DFT results

compound	system	functional	remark	H/D KIE for the reverse step at 125 °C	H/D KIE for the reverse step at 400 °C
Ge dangling bond backed by two Si and one Ge near the interface of SiO2 on relaxed Si0.5Ge0.5(001)	0.9 Å into the Si0.5Ge0.5 from interface 1, total charge 0, reaction: Ge-H → H in one of that atom's back bonds	r2SCAN + harmonic transition-state theory	one path at one site in one model; the products have a lower arrangement; only H's modes are counted, with one too many at the saddle; no tunnelling; the same calculation in HSE06 missed its lab check	0.9	1.0
near-interface Si dangling bond with three O back-bonds at SiO2/Si-strained Si0.75Ge0.25(001)	3.6 Å into the amorphous SiO2 from interface 2, total charge 0, reaction: Si• + NH3 → Si-NH2 + H	r2SCAN + harmonic transition-state theory	one path at one site in one model; the bonds that change differ from those named; an end point may not be fully relaxed; the products have a lower arrangement; only H's modes are counted; no tunnelling; not checked against measurements	1.2	1.3
an N dangling bond (backed by two Si) near the interface of Si2N2O on Si(001)	0.9 Å into the amorphous Si2N2O from interface 1, total charge +1, reaction: N-H → bare N + H in a nearby bond	r2SCAN + harmonic transition-state theory	one path at one site in one model; only H's modes are counted, with one too many at the saddle; no tunnelling; not checked against measurements	1.5	1.2
silicon dangling bond back-bonded to three carbon atoms near the interface of SiO2 with the (1-100) face of 4H-SiC	0.2 Å into the 4H-SiC from interface 1, total charge 0, reaction: Si• + HF → Si-F + H	r2SCAN + harmonic transition-state theory	one path at one site in one model; the released atom ends up bonded, not free; a higher saddle may be missing; the products have a lower arrangement; only H's modes are counted, with one too many at the saddle; no tunnelling; not checked against measurements	1.2	1.1
Ge3≡Ge• dangling bond near the SiO2/Ge(001) interface	1.1 Å into the Ge from interface 2, total charge 0, reaction: Ge-H → bare Ge + H in a nearby bond	r2SCAN + harmonic transition-state theory	one path at one site in one model; the products have a lower arrangement; only H's modes are counted; no tunnelling; not checked against measurements	1.7	1.5
missing O atom near the interface of a GeO2 film on Ge(001)	0.6 Å into the amorphous GeO2 from interface 1, total charge 0, reaction: among the atoms of Ge-Ge + NH3, a step that breaks N-H and forms Ge-H	r2SCAN + harmonic transition-state theory	one path at one site in one model; a more direct path may be much lower; an end point may not be fully relaxed; only H's modes are counted; no tunnelling; not checked against measurements	2.3	1.8
missing O atom near the interface of a HfSiO4 film on Si(001)	0.4 Å into the amorphous HfSiO4 from interface 1, the upper (001) face of Si against HfSiO4, total charge +2, reaction: H in the O vacancy + H on a nearby anion → the vacancy + H2	r2SCAN + harmonic transition-state theory	one path at one site in one model; only H's modes are counted; no tunnelling; not checked against measurements	2.1	2.0
Ga DB (Sb_2O back-bonded) near Al2O3/GaSb(001) with Ga termination	0.2 Å into the GaSb from interface 1, the upper cation-terminated (001) face of GaSb against Al2O3, total charge +1, reaction: Ga-H + H on an anion → bare Ga + H2	r2SCAN + harmonic transition-state theory	one path at one site in one model; only H's modes are counted, with one too many at the saddle; no tunnelling; not checked against measurements	1.4	1.4
Ge_2Si≡Ge• centre near the interface of SiO2 on relaxed Si0.25Ge0.75(001)	0.5 Å into the Si0.25Ge0.75 from interface 2, total charge -1, reaction: Ge-H + H in a bond of the channel → bare Ge + H2	r2SCAN + harmonic transition-state theory	one path at one site in one model; the bonds that change differ from those named; the products have a lower arrangement; only H's modes are counted, with one too many at the saddle; no tunnelling; the same calculation in HSE06 missed its lab check	1.6	1.4